DFT results

An unsupported (0001) film with a thickness of 2.99 nm, made of elemental ruthenium (P6_3/mmc, hexagonal) (thickness: 14 atomic layers, adsorbate: O (ordered, top side only), coverage: 7.9 atoms/nm²) was studied in DFT-r2SCAN (remark: this method missed its lab check on elements' work functions), where its electron work function W, mean of the top and bottom sides equals 5.35 eV.

an adlayer of SiCl on Mo(111) (1.2 nm² cell) was studied in rev-vdW-DF2, where its work function of the adsorbate-covered surface at 0.8 per nm² equals 4.71 eV, its q_Bader per adsorbate (average, 0.8 nm⁻²) equals -0.56 e, its work function of the adsorbate-covered surface at 5.8 per nm² equals 5.26 eV, its q_Bader per adsorbate (average, 5.8 nm⁻²) equals -0.51 e, its work function of the adsorbate-covered surface at 6.7 per nm² equals 5.27 eV and its q_Bader per adsorbate (average, 6.7 nm⁻²) equals -0.45 e.